LAK with a full core hole on r²SCAN geometries gives an O atom (neighbours Ga at 1.78 Å (which has 4 O), Ga at 1.78 Å (4 O)) in amorphous In-Ga oxide (In:Ga = 1:5) (defect-free, quenched sample 6, 1 eV broadening, energy scale calibrated to ZnO's measured peak) (remark: such values missed their lab check; a learned potential made the glass) an O K-edge XANES onset energy at σ = 0.25 Mb of 531.51 eV, an O K-edge absorption centroid position in the 528–548 eV window of 538.24 eV, an O K-edge XAS peak position (1st of 4 peaks) of 534.1 eV, a photon energy of O K-edge absorption peak 2 of 4 of 536.4 eV, a position of the 3rd of 4 oxygen K-edge X-ray absorption peaks of 538.1 eV and a location of the 4th of 4 maxima in the O K-edge absorption cross-section of 540.6 eV.
HSE06-D3(BJ)//r²SCAN+rVV10 with a CCSD(T) cluster correction gives the etch step (*N)2(*NH)Si(OCH3) + HF(g) + H2O(g) → (*N)2SiF(OCH3)···*NH2 + H2O(g) (HF adding across the Si-N back bond (to *NH), with H2O as the proton's relay) on (0001) face of beta-Si3N4 carrying 6.0 NH2 and 6.0 NH groups per square nanometer (1.50 nm² cell) (remark: r2SCAN+rVV10 missed its lab check on barriers) a forward barrier from the adsorbed state of 1.43 eV, a TS energy relative to isolated reactants of 0.14 eV and an overall activation energy (maximum energy rise from any state to any later state, desorption included) of 1.68 eV.
ωB97M-V//ωB97X-D3(BJ) predicts that the gas-phase addition WOCl4 + HBr → W(OH)BrCl4 (remark: not checked against measurements) has an enthalpy barrier at 298 K with respect to the free reactants on the singlet potential energy surface of 95.0 kJ/mol.
r²SCAN+rVV10 predicts that the reaction Zn-O + HCl → Zn-Cl + H-O of one molecule with one Zn-O bond in non-crystalline InGaZnO4 (at one 1.98 Å bond picked as typical, with the attacked Zn bonded to 4 O, and the leaving O to 3 Zn and 1 In at angles of 86°, 109° and 114° to the bond, in the product) (remark: a learned potential made the glass; other bonds change too; the molecule falls apart with no barrier; the attacked bond doesn't fully break) has a Zn(attacked)–O(leaving) distance of 2.14 Å, a d(Zn–Cl) between the attacked atom and the Cl from the molecule of 2.32 Å, a distance between the Cl of the molecule and the transferred H of 2.49 Å and an internuclear distance r from the migrating H to the leaving-group O of 1.00 Å.
r²SCAN ΔSCF on HSE06 geometries gives an O atom (bonded to 3 Al at 1.78 to 1.81 Å; 2.6 Å from the defect's centre; 5.3 Å into the amorphous Al2O3 from the other interface) at an O vacancy with added N (charge -1; 5.4 Å into the amorphous Al2O3 from the interface) in a stack of non-crystalline Al2O3 layer over a non-crystalline InGa3Zn2O8 underlayer (remark: atoms' shifts narrowly missed their lab check; one small model of the interface; includes a wider rearrangement of the stack) an O 1s BE shift (reference: mean peak position inside the amorphous Al2O3, defect absent) of -0.40 eV.
r²SCAN ΔSCF on r²SCAN+rVV10 geometries predicts that a C atom (in C9H24HfN3; bonded to 3 H and N; one of 3 alike) of the adsorbed product of the step O-H* + Hf(NEtMe)4 → O-Hf(NEtMe)3* + HNEtMe on (0001)-oriented α-Al2O3 with its surface hydroxylated to 15.3 bridging OH per nm² (coverage 0.73 per nm²) (remark: not checked against measurements; the product may have lower forms) has a C 1s core-level shift (CLS) vs. C bonded to 3 H and N in gas-phase TEMAH, averaged over 4 such atoms of -1.49 eV, an initial-state part of the C 1s shift relative to C bonded to 3 H and N in gaseous Hf(NEtMe)4, a mean over 4 such atoms of -0.70 eV and a final-state (screening) contribution to the C 1s core-level shift relative to C bonded to 3 H and N in gaseous Hf(NEtMe)4, a mean over 4 such atoms of -0.79 eV.
r²SCAN+rVV10 predicts that ZrCl4 adsorbed on AlN(0001) with OH on 3/4 of the top Al atoms and H2O on the remaining 1/4 (coverage 1.00 per nm², intact) (remark: not checked against measurements; partly dissociated, with a bond stretched by over 18%; the slab has an unscreened polarization field; the surface is metastable, as it has a lower form; a bond of the surface opens) has an adsorption energy, defined as E(adsorbate/surface) − E(surface) − E(free adsorbate) of -2.20 eV.
HSE06 on r²SCAN geometries predicts that a Zn atom (bonded to 4 O; to 5 O without the defect; 2.95 Å from the defect) at an O vacancy holding one H (charge -1; as H on metal; the missing O was bonded to 2 In and 1 Zn; nearest metals In at 1.7 Å, Zn at 1.8 Å, In at 2.6 Å, Zn at 2.8 Å and In at 3.0 Å) in amorphous indium-zinc oxide (1:5 In:Zn) (remark: such values missed their lab check; a learned potential made the glass; it may ionize in a larger cell; metals trap two of the electrons, and in HSE06 such forms are almost never as stable as charge +1) has a ⁶⁷Zn NQCC (C_Q) of 18.3 MHz.
PBEsol on r²SCAN geometries predicts that an extra In atom in amorphous Ta50C25N25 (relaxed from the largest voids, mean over sites) (remark: the same calculation in r2SCAN missed its lab check; a learned potential made the glass; some hops don't start from their lowest state; single hops understate the barrier to diffusion) has a minimum single-hop barrier of 2.41 eV and a solution energy at the saddle point of the lowest-barrier hop, relative to bulk In of 4.40 eV.
HISS gives zirconium on the hafnium site complexed with lanthanum on the hafnium site in m-hafnium dioxide (net spin 2 μB at charge +1 and 1 μB at charge 0) (remark: such values missed their lab check) an effective phonon energy ħΩ in charge state +1, along the +1/0 configuration coordinate of 36 meV, a relaxation energy in charge state 0, from the equilibrium geometry of charge state +1 of 1.47 eV, a Huang–Rhys factor on the q = 0 potential energy surface, starting from the q = +1 structure of 35, an effective phonon energy ħΩ in charge state 0, along the +1/0 configuration coordinate of 37 meV and a free-to-bound emission linewidth at 0 K (electron capture in charge state +1) of 0.63 eV.
PBEsol with a finer k-mesh on r²SCAN+rVV10 geometries predicts that a shorted capacitor of polar (Pca21) Hf0.5Zr0.5O2 (001) between N-ended TiN(111) electrodes (8 cation planes thick, ordered alloy, rock-salt TiN strained to fit the film, abrupt single-domain model, polarization counted from cubic fluorite, with 1/2 O added for each outermost cation at its top interface, polarized away from the top interface) (remark: the same calculation in HSE06 missed its lab check; an electrode reconstructed) has a φBn at the interface where P points from the electrode into the film of 2.82 eV, a Φn (P pointing toward the interface) of 4.01 eV, a p-type SBH (polarization away from the interface) of 1.26 eV and a p-type Schottky barrier with polarisation pointing towards the interface of 0.08 eV.
HSE06 predicts that sodium on the gallium site in gallium(III) arsenide (GaAs) (in its lowest form at each charge) has a triply degenerate eigenvalue of the elastic dipole tensor (q = -2, EF = Ev, > 0 for dilatation of the crystal) of 6.6 eV.
PBE0-D3(BJ)//ωB97X-D3(BJ) gives the reactant complex of the gas-phase ligand exchange IrF6 + Ga(CH3)3 → Ir(CH3)F5 + Ga(CH3)2F (quartet) (remark: not checked against measurements; strong spin-orbit coupling is left out) an enthalpy at 298 K with respect to the infinitely separated reactants of -144.2 kJ/mol.
PBEsol predicts that the band of the wag of NH2 bonded to two Ir (the higher in wavenumber of 2 such; one mode per cell) at the reacting site after the step N2H4 → NH2* + NH2* (N2H4 dissociates at its N-N bond) on Ir(111) (clean) (1.0 nm² cell) (remark: such values missed their lab check in r2SCAN+rVV10; the product may have lower forms) has a harm. freq. of 843 cm^-1.
HSE06 gives a missing phosphorus atom complexed with sulfur on the phosphorus site in indium(III) phosphide (InP) (charge +1, spin 1/2, about C1 symmetry, nucleus: P with 4 In at 2.54 to 2.56 Å, 2.56 Å from the atom with the most spin) (remark: this charge is never the stable one; the isotropic part lacks core polarization) a weakest principal phosphorus-31 hyperfine coupling of 107 MHz, a median-magnitude eigenvalue of A(³¹P) of 110 MHz and a largest-magnitude eigenvalue of A(³¹P) of 179 MHz.
r²SCAN + T-matrix predicts that a vacancy on C's site in 3C-SiC (F-43m) (charge +2) (remark: not checked against measurements; the defect's scattering is probably a little low; a charged defect's resonance can depend on the cell's size; a lower structure may have been missed; this charge state may not be the stable one) has a lowest phonon scattering resonance frequency (sharp or broad) from phase-shift analysis of 5.9 THz.
ωB97M-V/SMD//B3LYP-D4 with 12 explicit outer waters and a learned potential's vibrations predicts that the aqueous conversion of [Ba(C2H3O2)(H2O)8]⁺ (capped square antiprismatic, singlet, ligand bound by 1 carboxyl O) to [Ba(C2H3O2)(H2O)6]⁺ (dodecahedral, singlet, ligand bound by 2 carboxyl O) (balanced by liquid water; ligand, in any protonation state: acetate) (remark: not checked against measurements; unsure by about 10 kJ/mol) has a standard Gibbs free energy change at 25 °C of 19.0 kJ/mol.
rev-vdW-DF2 gives an ordered monolayer of the alcohol C18H38O (R-OH → RO* + ½ H2, R = octadecyl) on bare Ta(110) (3.72 molecules per nm², 2 per cell) (remark: this kind of calculation missed its lab check; such tilts were far too large) a mean polar angle of the tail axes w.r.t. the surface normal of 49 °.
r2SCAN predicts that hydrogen in an interstitial position in aluminium arsenide (AlAs) (net spin 0 μB at charge +1 and 1 μB at charge 0) (remark: a lower electronic state was found; one charge is never the lowest (negative U); one vibration describes it poorly; such values missed their lab check) has a Huang–Rhys factor on the q = +1 potential energy surface, starting from the q = 0 structure of 53, an effective phonon energy ħΩ in charge state +1, along the +1/0 configuration coordinate of 29 meV and an effective phonon energy ħΩ in charge state 0, along the +1/0 configuration coordinate of 32 meV.
HSE06 gives Pt on Zr's site in monoclinic ZrO2 (P21/c) (charge +2, spin 1, about C1 symmetry, nucleus: O with 1 Pt at 1.93 Å and 2 Zr at 2.12 to 2.20 Å, 2.66 Å from the atom with the most spin) (remark: a lower, rearranged state exists) an atomic p spin population ρp (PAW sphere) of 0.089 electrons.
LAK on r²SCAN geometries gives a Ga atom (bonded to 5 O at 1.88 to 2.06 Å) in amorphous In-Ga oxide (In:Ga = 1:2) (defect-free, quenched sample 7) (remark: such values missed their lab check; a learned potential made the glass) a quadrupole interaction constant C_Q of the ⁷¹Ga nucleus of 15.6 MHz.
PBEsol predicts that Er-doped antipolar orthorhombic Pbca ZrO2 with 6.25% Er on the cation sites and 1.56% charge-compensating O vacancies on the O sites (clamped to the polar phase's (001) plane at +2% biaxial strain, in its own lowest orientation, one quasi-random Zr30Er2O63 cell) (remark: not checked against measurements) has an energy above the polar Pca2_1 film of -16.2 meV per formula unit.
TASK on r²SCAN geometries predicts that Zn-doped GaSb (F-43m, 5.5×10²⁰ cm⁻³, 3.12% of Ga sites substituted) (periodic array of neutral dopants, at the undoped r2SCAN+rVV10 lattice, no spin-orbit coupling) (remark: not checked against measurements) has a Fermi level depth below the valence band maximum (undoped host, rigid-band approximation, same hole concentration) of 0.272 eV and a Fermi-level DOS of the undoped crystal in the rigid-band approximation (RBA) at the same hole density p of 3.2e+21 per eV per cm³.
r2SCAN predicts that V_O near the a-ZrO2/a-Al2O3 interface (1.9 Å into the amorphous Al2O3 from interface 1, total charge 0, reaction: the O vacancy + H2 → 2 H on its cations) (remark: one path at one site in one model; only H's modes are counted; not checked against measurements) has a ZPE correction to Ea,fwd with ordinary hydrogen (protium) of -0.020 eV, a ZPE(TS) − ZPE(initial state), D isotope of -0.014 eV, a zero-point shift of the backward barrier, protium of -0.071 eV, a ΔZPE‡_rev (D) of -0.050 eV, a zero-point energy correction to the reaction energy, with hydrogen of 0.051 eV and a reaction-energy shift from zero-point motion for ²H of 0.036 eV.